Computed values

hybrid DFT (HSE06) predicts that Zn$_{2}$CdGe$_{3}$As$_{6}$ (space group C2) has a density of electronic states g(E) within roughly 0.4 eV on either side of the Fermi level of 0.049 states/eV per atom. DFT (r2SCAN) predicts that A15 V$_{3}$Au has a density of electronic states g(E) within roughly 0.4 eV on either side of the Fermi level of 1.334 states/eV per atom, a Hill shear modulus of 84.06 GPa, a VRH-averaged elastic modulus E of 222.3 GPa, an elastic constant C$_{11}$ of 395.6 GPa, an elastic constant C$_{12}$ of 115.0 GPa and an elastic constant C$_{44}$ of 58.88 GPa. DFT (LDA) predicts that the V-Ag-Au compound V$_{10}$AgAu (space group C2/m) has a density of electronic states g(E) within roughly 0.4 eV on either side of the Fermi level of 1.206 states/eV per atom. HISS gives the Hf-Rh-Ag-Au compound Hf$_{8}$Rh$_{2}$AgAu (space group I4/mmm) a density of electronic states g(E) within roughly 0.4 eV on either side of the Fermi level of 0.409 states/eV per atom. DFT-PBEsol gives hafnium zirconium oxide (Hf$_{5}$ZrO$_{6}$) (space group P-6) ([1-100]–[0001] shear strain: +4.5%) a density of electronic states g(E) within roughly 0.4 eV on either side of the Fermi level of 0.069 states/eV per atom, an E$_{strained}$ − E$_{unstrained}$ of 11.38 meV atom⁻¹ and a stress in shear of 6.569 GPa. DFT (r2SCAN) predicts that Nb2Ni4Al3Ge3 (space group I4/mmm) (at 5 GPa) has a density of electronic states g(E) within roughly 0.4 eV on either side of the Fermi level of 0.309 states/eV per atom. HSE03 predicts that tantalum titanium niobium silicide (TaTiNb$_{4}$Si$_{4}$) (space group P4/m) has a density of electronic states g(E) within roughly 0.4 eV on either side of the Fermi level of 0.411 states/eV per atom. hybrid DFT (HSE06) predicts that CrPd4Au (space group Pmmm) has a density of electronic states g(E) within roughly 0.4 eV on either side of the Fermi level of 0.601 states/eV per atom, a DOS spin polarization near E$_{F}$ of 27.01 % and a maximum local spin moment of 3.727 μ_B. hybrid DFT (HSE06) predicts that the Cr-Pd-Fe-Ni compound CrPdFe$_{2}$Ni$_{2}$ (space group Imm2) (remark: not the ground state) has a density of electronic states g(E) within roughly 0.4 eV on either side of the Fermi level of 0.305 states/eV per atom, a DOS spin polarization near E$_{F}$ of -5.03 % and a maximum local spin moment of 3.783 μ_B. hybrid DFT (HSE06) gives the Ca-Ir-Rh-Ag compound Ca$_{2}$IrRhAg (space group Cm) a density of electronic states g(E) within roughly 0.4 eV on either side of the Fermi level of 0.428 states/eV per atom and a frequency of the highest optical mode at Γ in the computed cell of 245.5 1/cm. WC predicts that scandium iron telluride (Sc$_{5}$FeTe$_{6}$) (space group P-31m) has a density of electronic states g(E) within roughly 0.4 eV on either side of the Fermi level of 0.773 states/eV per atom, a DOS spin polarization near E$_{F}$ of -23.68 % and a maximum local spin moment of 2.634 μ_B. TM predicts that Pt$_{4}$S$_{2}$Se$_{5}$Te (space group P3m1) (+0.5% equibiaxial strain in (0001)) has a density of electronic states g(E) within roughly 0.4 eV on either side of the Fermi level of 0.272 states/eV per atom. DFT (r2SCAN) gives Sr$_{2}$Mg$_{3}$CdIn$_{2}$Sn$_{2}$ (space group C2) a density of electronic states g(E) within roughly 0.4 eV on either side of the Fermi level of 0.245 states/eV per atom, a Hill shear modulus of 29.39 GPa, a VRH-averaged elastic modulus E of 71.70 GPa, a frequency of the highest optical mode at Γ in the computed cell of 249.5 1/cm, a mixing enthalpy with respect to I4mm SrMg$_{2}$InSn and I4mm SrCd$_{2}$InSn of -5.880 meV atom⁻¹ and a ν$_{VRH}$ of 0.220. DFT-PBEsol gives CGe13 (space group I-4m2) a density of electronic states g(E) within roughly 0.4 eV on either side of the Fermi level of 0.107 states/eV per atom, a Hill shear modulus of 47.22 GPa, a VRH-averaged elastic modulus E of 116.9 GPa, an elastic constant C$_{11}$ of 137.4 GPa, an elastic constant C$_{12}$ of 36.75 GPa and an elastic constant C$_{13}$ of 50.14 GPa. hybrid DFT (HSE06) predicts that the Rh-Cu-In-Sn compound Rh$_{3}$Cu$_{6}$InSn$_{2}$ (space group C2/m) ([010]–[100] shear strain: +4.5%) has a density of electronic states g(E) within roughly 0.4 eV on either side of the Fermi level of 0.321 states/eV per atom, an E$_{strained}$ − E$_{unstrained}$ of 5.365 meV atom⁻¹ and a stress in shear of 2.623 GPa. optB88-vdW gives manganese bismuth sulfide (Mn$_{2}$BiS) (space group C2/m) a density of electronic states g(E) within roughly 0.4 eV on either side of the Fermi level of 0.610 states/eV per atom, a DOS spin polarization near E$_{F}$ of -37.45 % and a maximum local spin moment of 3.903 μ_B. DFT-PBEsol gives InSb-IV (space group Cmcm) (under uniaxial strain of +1.2% in the [001] direction) a density of electronic states g(E) within roughly 0.4 eV on either side of the Fermi level of 0.378 states/eV per atom, an E$_{strained}$ − E$_{unstrained}$ of 0.900 meV atom⁻¹ and a σ (uniaxial, tension positive) of 0.741 GPa. hybrid DFT (HSE06) gives Ba$_{2}$Rh$_{4}$Ga$_{2}$AsP (space group Amm2) a density of electronic states g(E) within roughly 0.4 eV on either side of the Fermi level of 0.217 states/eV per atom, a Hill shear modulus of 46.57 GPa, a VRH-averaged elastic modulus E of 114.3 GPa, a frequency of the highest optical mode at Γ in the computed cell of 367.5 1/cm, a ν$_{VRH}$ of 0.227 and a longitudinal acoustic velocity (polycrystalline average) of 4.215 km s⁻¹. DFT (r2SCAN) gives Ca2MgIn3Zn4 (space group C222) a density of electronic states g(E) within roughly 0.4 eV on either side of the Fermi level of 0.387 states/eV per atom and a frequency of the highest optical mode at Γ in the computed cell of 248.2 1/cm. DFT-PBEsol predicts that the Pd-Al compound PdAl$_{2}$ (space group Fm-3m) has a density of electronic states g(E) within roughly 0.4 eV on either side of the Fermi level of 0.404 states/eV per atom. optB86b-vdW predicts that tantalum carbide (Ta$_{6}$C$_{5}$) (space group C2/m) has a density of electronic states g(E) within roughly 0.4 eV on either side of the Fermi level of 0.322 states/eV per atom. DFT (LDA) predicts that Ge$_{2}$SSe$_{3}$ (space group P-3m1) has a density of electronic states g(E) within roughly 0.4 eV on either side of the Fermi level of 0.340 states/eV per atom. DFT (r2SCAN) predicts that the Mn-Co-Ru-Bi compound Mn$_{3}$Co$_{5}$RuBi$_{3}$ (space group Imm2) has a density of electronic states g(E) within roughly 0.4 eV on either side of the Fermi level of 0.388 states/eV per atom, a DOS spin polarization near E$_{F}$ of 42.08 %, a frequency of the highest optical mode at Γ in the computed cell of 226.7 1/cm, a maximum local spin moment of 3.758 μ_B and a mixing enthalpy with respect to Fm-3m MnRu$_{2}$Bi and Fm-3m MnCo$_{2}$Bi of 11.93 meV atom⁻¹. BLYP gives Sn$_{4}$Ge$_{7}$Si (space group P3m1) (-3% equibiaxial strain in (0001)) a density of electronic states g(E) within roughly 0.4 eV on either side of the Fermi level of 0.220 states/eV per atom and a ⟨σ$_{∥}$⟩ (tension positive) of -3.207 GPa.